According to r2SCAN+U, orthorhombic Sr₆Mn₃RuO₁₄ (strontium manganese ruthenium oxide) [Amm2] has a calculated band gap of 0.00 eV.
According to HSE06 hybrid DFT, monoclinic LiBaPaSe₃ (lithium barium protactinium selenide) [P2₁/m] has a calculated band gap of 0.00 eV.
At the HSE06 hybrid DFT level, monoclinic Cs₃ErY₂Te₆ (cesium erbium yttrium telluride) [C2/m] (remark: 4f levels left out) shows a calculated band gap of 1.93 eV.
At the HSE06 hybrid DFT level, NaGaO2 [R-3m] shows a calculated band gap of 5.03 eV.
At the r2SCAN+U level, rhombohedral Zn₅Co₁₉O₃₂ (zinc cobalt oxide) [R3m] shows a calculated band gap of 2.47 eV.
At the HSE06 hybrid DFT level, triclinic CsAg₂ReBr₈ (cesium silver rhenium bromide) [P1̄] shows a calculated band gap of 0.00 eV.
At the HSE06 hybrid DFT level, triclinic CsPuBr₂Cl₆ [P1̄] shows a calculated band gap of 1.56 eV.
At the HSE06 hybrid DFT level, C7H9FN2O2 [P-1] shows a calculated band gap of 4.28 eV.
According to r2SCAN meta-GGA, Y2Ni3PtGa4 [P-4m2] has a calculated band gap of 0.00 eV.
According to HSE06 hybrid DFT, spinel MgGa₂O₄ has a calculated band gap of 5.14 eV.
According to HSE06 hybrid DFT, trigonal Mg₂MnI₆ (magnesium manganese iodide) [P3̄1m] has a calculated band gap of 3.94 eV.
According to HSE06 hybrid DFT, trigonal CsRbTcF₆ (cesium rubidium technetium fluoride) [P3̄1c] has a calculated band gap of 4.50 eV.
According to HSE06 hybrid DFT, monoclinic Tb₃ONSe₂ [C2/m] (remark: 4f levels left out) has a calculated band gap of 2.93 eV.
According to HSE06 hybrid DFT, monoclinic Sr₂Cr(CO₃)F₅ [P2₁/c] has a calculated band gap of 5.84 eV.
At the HSE06 hybrid DFT level, trigonal RbYVCl₆ (rubidium yttrium vanadium chloride) [P3̄1c] shows a calculated band gap of 4.17 eV.
At the r2SCAN meta-GGA level, monoclinic LiTi₄S₈ (lithium titanium sulfide) [C2/m] shows a calculated band gap of 0.00 eV.
At the r2SCAN+U level, triclinic Y₄Mn₅ZrO₁₅ (yttrium manganese zirconium oxide) [P1] shows a calculated band gap of 0.50 eV.
According to HSE06 hybrid DFT, triclinic C₁₇H₁₄O₇ [P1̄] has a calculated band gap of 2.69 eV.
At the r2SCAN+rVV10 level, TlCeZnTe3 [Cmcm] shows a calculated band gap of 1.01 eV.
According to HSE06 hybrid DFT, cubic Ni₅CoSe₈ (nickel cobalt selenide) [F4̄3m] has a calculated band gap of 0.00 eV.
According to HSE06 hybrid DFT, cubic K₂BiNpO₆ (potassium bismuth neptunium oxide) [Fm3̄m] has a calculated band gap of 2.05 eV.
According to r2SCAN meta-GGA, monoclinic Pt₂GeSi₂ [P2₁/m] has a calculated band gap of 0.00 eV.
At the HSE06 hybrid DFT level, tetragonal GdHoCu₂O₂S₂ [P4mm] (remark: 4f levels left out) shows a calculated band gap of 2.70 eV.
At the HSE06 hybrid DFT level, rhombohedral ZnMn₂GeO₆ [R3] shows a calculated band gap of 1.88 eV.